At the DFT (PBEsol) level, FeNi2Al3 [P4/mmm] shows a formation energy of -0.59 eV/atom.